Calculated properties

We ran r2SCAN meta-GGA on a neutral N vacancy (site 1 of 3) in Hf5TiC3N3 (P3m1) (36-atom cell) and found that its D(E) averaged from about 0.4 eV below to about 0.4 eV above EF is 0.252 states/eV per atom.
We ran AM05 on tetragonal Fe₇PtNi₆ (P4/mmm) and found that its D(E) averaged from about 0.4 eV below to about 0.4 eV above EF is 0.823 states/eV per atom, its spin polarization P close to the Fermi level is -39.03 % and its maximum site-projected spin moment is 2.598 Bohr magnetons.
When a neutral Ba vacancy in tetragonal BaCu₂Sb₂ (P4/nmm) (30-atom supercell) is calculated with r2SCAN meta-GGA, the D(E) averaged from about 0.4 eV below to about 0.4 eV above EF is 0.375 states/eV per atom.
When Al on the B site in rhombohedral Ca₂IrB (R3m) (substituted fraction x = 1/13) is calculated with r2SCAN meta-GGA, the D(E) averaged from about 0.4 eV below to about 0.4 eV above EF is 0.537 states/eV per atom.
When Ni on the Co site in trigonal Hf₃Co₂Zn₃ (P31m) (substituted fraction x = 1/6) is calculated with r²SCAN+rVV10, the D(E) averaged from about 0.4 eV below to about 0.4 eV above EF is 0.635 states/eV per atom.
We ran DFT (PBEsol) on a neutral Rh vacancy (13-fold site) in Rh3Al (P4/mbm) (32-atom cell) and found that its D(E) averaged from about 0.4 eV below to about 0.4 eV above EF is 0.904 states/eV per atom.
We ran HSE06 hybrid DFT on the neutral C interstitial in tetragonal Ba₂TaRuO₆ (P4/mmm) (30-atom supercell) and found that its D(E) averaged from about 0.4 eV below to about 0.4 eV above EF is 0.001 states/eV per atom, its net magnetic moment of the simulation cell (spin only) is 1 Bohr magnetons and its maximum site-projected spin moment is 0.610 Bohr magnetons.
When ScCr5 (C2/m) is calculated with DFT (PBEsol), the D(E) averaged from about 0.4 eV below to about 0.4 eV above EF is 0.940 states/eV per atom.
We ran DFT (PBEsol) on Ni on the Cu site in orthorhombic Ti₆RhCu (Fmmm) (substituted fraction x = 1/4) and found that its D(E) averaged from about 0.4 eV below to about 0.4 eV above EF is 1.041 states/eV per atom.
When tetragonal Rb₂NaHgF₆ (I4/m) is calculated with DFT (PBEsol), the D(E) averaged from about 0.4 eV below to about 0.4 eV above EF is 0.506 states/eV per atom.
When Cu on the Ni site (site 1 of 8) in orthorhombic MnFe₃Co₄Ni₈ (Pmm2) (x_Cu = 6.25%) is calculated with r2SCAN meta-GGA, the D(E) averaged from about 0.4 eV below to about 0.4 eV above EF is 0.594 states/eV per atom, the spin polarization P close to the Fermi level is -55.10 %, the net magnetic moment of the simulation cell (spin only) is 48.04 Bohr magnetons and the maximum site-projected spin moment is 3.546 Bohr magnetons.
We ran DFT (PBEsol) on the neutral P self-interstitial in triclinic Ni₁₂P₅ (P-1) (34-atom supercell) and found that its D(E) averaged from about 0.4 eV below to about 0.4 eV above EF is 0.549 states/eV per atom.
We ran DFT-LDA on Al on the Mo site in hexagonal Mo₂Ga₂C (P6₃/mmc) (x_Al = 25%) and found that its D(E) averaged from about 0.4 eV below to about 0.4 eV above EF is 0.404 states/eV per atom.
We ran DFT (PBEsol) on Fe on the Rh site in tetragonal RhAl₃ (P4₂/mnm) (substituted fraction x = 1/8) and found that its D(E) averaged from about 0.4 eV below to about 0.4 eV above EF is 0.288 states/eV per atom.
When monoclinic HfTiNbTe₆ (Cm) is calculated with DFT-LDA, the D(E) averaged from about 0.4 eV below to about 0.4 eV above EF is 0.566 states/eV per atom.
We ran DFT (PBEsol) on Ru on the Co site (site 4 of 4) in rhombohedral IrCo (R3m) (x_Ru = 6.25%) (remark: not the ground state) and found that its D(E) averaged from about 0.4 eV below to about 0.4 eV above EF is 1.225 states/eV per atom, its spin polarization P close to the Fermi level is -15.65 %, its net magnetic moment of the simulation cell (spin only) is 23.57 Bohr magnetons and its maximum site-projected spin moment is 1.730 Bohr magnetons.
We ran SOGGA on a neutral Se vacancy in monoclinic La₄As₃Se (P2/c) (32-atom supercell) and found that its D(E) averaged from about 0.4 eV below to about 0.4 eV above EF is 0.391 states/eV per atom.
We ran rSCAN on a neutral N vacancy (site 4 of 4) in trigonal Ta₃Nb₂CN₄ (P3m1) (40-atom supercell) and found that its D(E) averaged from about 0.4 eV below to about 0.4 eV above EF is 0.253 states/eV per atom.
When Se on the O site (4-fold site) in orthorhombic CaIrO₃ (Cmcm) (substituted fraction x = 1/18) is calculated with DFT (PBEsol), the D(E) averaged from about 0.4 eV below to about 0.4 eV above EF is 0.529 states/eV per atom.
When tetragonal Ag₈Sn (I4/mmm) is calculated with r2SCAN meta-GGA, the D(E) averaged from about 0.4 eV below to about 0.4 eV above EF is 0.261 states/eV per atom.
When a neutral Ce vacancy in tetragonal Ce₂InGe₂ (P4/mbm) (30-atom supercell) is calculated with DFT (PBEsol), the D(E) averaged from about 0.4 eV below to about 0.4 eV above EF is 3.150 states/eV per atom, the spin polarization P close to the Fermi level is 47.85 % and the maximum site-projected spin moment is 0.569 Bohr magnetons.
We ran r2SCAN meta-GGA on Hf substituting for Nb (site 2 of 2) in NbRh (Pmma) (1 in 12) and found that its D(E) averaged from about 0.4 eV below to about 0.4 eV above EF is 0.851 states/eV per atom.
We ran r2SCAN meta-GGA on SrCaAg2 (Pmma) and found that its D(E) averaged from about 0.4 eV below to about 0.4 eV above EF is 0.543 states/eV per atom.
We ran r²SCAN+SOC on Hf on the Ti site (14-fold site) in tetragonal ordered TiPtCuIn₀.₅Al₀.₅ (P-4m2) (substituted fraction x = 1/8) and found that its D(E) averaged from about 0.4 eV below to about 0.4 eV above EF is 0.394 states/eV per atom.